Calculated properties

Crystal, Space group, Case, Theory, Result, experimental value
Cr2Ge4SeTe5, C2/m, -, PBEsol+DMFT, maximum long-time d-shell magnetic moment in the paramagnetic phase 4.191 μ_B; largest instantaneous d-electron local moment 4.296 μ_B, -
C4H8N2O2Se, P-1, -, HSE06+D3, a 5.908 Å; lattice parameter b 7.141 Å; unit-cell parameter c 8.668 Å; ρ 1.927 g/cm³; average nearest-neighbor distance 1.168 Å; shortest Se nearest-neighbour distance 1.890 Å, -
Au5Ir, C2/m, -, r²SCAN, volume 16.9 Å³ per atom, -
RuPt3Al4, P4/mmm, -, r²SCAN, compression modulus 211 GPa, -
Ag2TlRbTe2, Pmma, P2/m order with 50% unlike pairs, HSE, volume 33.2 Å³ per atom, -
TaGe2, Pnma, on the lattice of MoGe2, HSE, density of states within about 0.4 eV of the Fermi energy 0.363 states/eV per atom, -
SnO2, Ama2, -, r²SCAN, calculated Eg^dir 2.917 eV, SnO2 (P42/mnm): band gap 3.6 eV (n-type)
Nb4Mo3Co2, P-3m1, -, DFT-LDA, net magnetization 0.17 μB/atom, -